Computed values

Q: What does one-shot HSE06 on r²SCAN+rVV10 orbitals and geometries give for a free-standing (100) film of 5 cation layers cut from polar orthorhombic (Pmn21) HfO2 (indexed on a 3.4 × 5.1 × 3.8 Å cell, bare) (remark: not checked against measurements; the k-mesh can miss a band edge)?
A: The depth of the bulk conduction band minimum below the mean vacuum level of the two faces is 0.88 eV.

Task: estimate the one-shot HSE06 on r²SCAN+rVV10 orbitals and geometries result for a self-supporting (100)-cut sheet of tetragonal anatase (I41/amd) TiO₂ made up of 8 layers of cations (under -2% biaxial strain, clean surfaces) (remark: not checked against measurements; one-shot gaps come out too wide in this compound; the k-mesh can miss a band edge).
Answer: mean electron affinity of the two faces 3.95 eV and computed electronic band gap (counting any surface states) 4.1 eV

Q: What does one-shot HSE06 on r²SCAN+rVV10 orbitals and geometries give for an unsupported (100) nanosheet comprising 8 cationic layers of t-ZrO₂ (P42/nmc) (orientation given for a 3.6 × 3.6 × 5.2 Å bulk cell, 1 × 2 nitrogen atoms replacing 1 × 3 oxygen atoms per 37 Å² cell on each face) (remark: not checked against measurements; it may have no barrier to the lower form; only metastable; the k-mesh can miss a band edge)?
A: The depth of the bulk conduction band minimum below the mean vacuum level of the two faces is 1.35 eV.

Task: estimate the one-shot HSE06 on r²SCAN+rVV10 orbitals and geometries result for a free-standing rutile (P42/mnm) GeO₂(110) slab with 3 cation layers (clean slab) (remark: not checked against measurements; the k-mesh can miss a band edge).
Answer: depth of the bulk conduction band minimum below the mean vacuum level of the two faces 5.71 eV

Q: What does one-shot HSE06 on r²SCAN+rVV10 orbitals and geometries give for a free-standing wurtzite (P6_3mc) GaN(0001) slab with 2 cation layers (2×2 cell (35 Å²), adsorbed ion pairs at 3 per cell, F⁻ on the positive face, H⁺ on the negative face) (remark: not checked against measurements; sensitive to the arrangement of H; the k-mesh can miss a band edge)?
A: The bulk-referenced electron affinity (positive polarization face) is 4.72 eV and the electron affinity E_vac − E_C (bulk E_C, surface with negative bound polarization charge) is 1.79 eV.

Task: estimate the HSE06 on r²SCAN+rVV10 geometries result for a β-Ga₂O₃ film (C2/m phase, (100) orientation, free-standing, 2 cation layers) (bare slab, Miller indices for a 12.2 × 3.0 × 5.8 Å cell) (remark: not checked against measurements; the k-mesh can miss a band edge).
Answer: depth of the bulk conduction band minimum below the mean vacuum level of the two faces 4.01 eV

Task: estimate the HSE06 on r²SCAN+rVV10 geometries result for a free-standing (101) slab of polar orthorhombic (Pca21) Hf₀.₅Zr₀.₅O₂ with 8 cation layers (alternating hafnium and zirconium planes, polar along c, strained +1.5% in both in-plane directions, both faces bare) (remark: not checked against measurements; it may have no barrier to the lower form; only metastable; the k-mesh can miss a band edge).
Answer: bulk-referenced electron affinity (positive polarization face) 0.76 eV and electron affinity E_vac − E_C (bulk E_C, surface with negative bound polarization charge) 2.50 eV

Task: estimate the HSE06 on r²SCAN+rVV10 geometries result for a free-standing (001) film of 3 cation layers cut from θ (C2/m) Al2O3 (indexed on a 11.8 × 2.9 × 5.6 Å cell, bare) (remark: not checked against measurements; the k-mesh can miss a band edge).
Answer: electron affinity (EA) from the bulk conduction band minimum, higher-vacuum-level face 2.55 eV and E_vac − E_CBM(bulk) at the face with the lower vacuum level 1.89 eV